Calculated properties

With r2SCAN, we obtain for a Zn atom (bonded to 5 O; 2.34 Å from the defect) at interstitial H (charge -1; as a hydroxyl; nearest metals Zn at 2.3 Å, Ga at 2.5 Å, Zn at 2.8 Å, Ga at 2.9 Å and Ga at 3.2 Å) in InGaZnO4 with an amorphous structure (remark: not checked against measurements; a learned potential made the glass; it may ionize in a larger cell; metals trap two of the electrons, and in HSE06 such forms are almost never as stable as charge +1; includes a lasting rearrangement of the glass; without the cell's charged background, about 0.2 eV higher per unit of positive charge; with the core hole its sign may differ) a Zn 1s binding energy shift without final-state effects, relative to the Zn average in the defect-free film of -0.07 eV and an initial-state ΔBE(Zn 1s) vs. the same atom without the defect of -0.19 eV.